Calculated properties

P at the Mo(110)/Ru(0001) coincidence interface, one solute atom per 1.05 nm², matched at 15:16 surface cells, rotated by 24.7°, Ru strained by 3% and 0.9%
functional: DFT-PBEsol
remark: the same calculation in r2SCAN missed its lab check; an idealized interface, with no sites tried inside the Ru
effect of solute on work of separation, per solute atom, Rice-Wang (positive = cohesion-enhancing, negative = embrittling), Ru-side fracture surface carrying the solute: -1.03 eV

single O2 molecule on suspended graphene with a one-ring hexavacancy whose 6 edge carbons are substituted by oxygen, in its well within the opening
functional: rev-vdW-DF2 on r²SCAN+rVV10 geometries
total magnetic moment μ_tot (spin contribution): 2 μ_B

clean monoclinic ZrO2(-111) surface, etch step F2(g) → F (on 1 O and 1 Zr) + F (on 1 Zr) (F2 breaking its F-F bond), 1.33 nm² cell
functional: r²SCAN+rVV10
remark: charges from the smooth valence density
total Bader charge of the gas-derived atoms in the adsorbed product state: -0.95 e

monoclinic HfO2 (P21/c), Mn on Hf's site, charge +1, spin 2, about C1 symmetry, nucleus: O with 3 Hf at 2.05 to 2.14 Å, 5.19 Å from the atom with the most spin
functional: DD-PBE0 on HSE06 geometries
remark: the ground state is unsure; the sign means little, as η is near 1
eQV_zz/h at the ¹⁷O nucleus: -0.78 MHz

elementary step c-(CH2CHCHCHCHCH)* → C6H6* + H* over Ir(211)
functional: harmonic transition-state theory on RPBE//rev-vdW-DF2
log10(k_1/s⁻¹), forward step, T = 200 °C: 7.7
log10(k_1/s⁻¹), forward step, T = 300 °C: 8.8
log10(k_1/s⁻¹), forward step, T = 400 °C: 9.6
log10 of the reverse rate constant in s⁻¹ at 300 °C, per site at unit coverages: 4.4

Sn(NMe2)4 adsorbed on Mo(110), with half a layer of O in threefold hollows (2×1), coverage 0.89 per nm², intact
functional: rev-vdW-DF2
remark: not checked against measurements
E_ad (negative values indicate attraction to the surface): -2.40 eV

amorphous GaZnO_x (Ga/Zn = 1/5), O atom (bonded to 2 Ga and 1 Zn; 2.47 Å from the defect) at interstitial H (charge -1; as a hydroxyl; nearest metals Zn at 2.2 Å, Ga at 2.3 Å, Zn at 2.5 Å, Zn at 2.6 Å and Zn at 2.7 Å)
functional: HSE06 on r²SCAN geometries
remark: such values missed their lab check; a learned potential made the glass; metals trap two of the electrons, and in HSE06 such forms are almost never as stable as charge +1; includes a lasting rearrangement of the glass
nuclear quadrupole coupling constant C_Q of ¹⁷O: 5.30 MHz

tetragonal tungsten disilicide (I4/mmm), solute Ta atoms, rich limits set by the pure elements or spontaneous vacancies, ignoring other compounds
functional: optB86b-vdW on r²SCAN geometries
remark: not checked against measurements; may not be converged with the cell's size; this route is in doubt
equilibrium activation energy for diffusion by the interstitial mechanism, relative to its most stable site (W-rich limit): 9.70 eV
equilibrium activation energy for diffusion by the interstitial mechanism, relative to its most stable site (Si-rich limit): 10.62 eV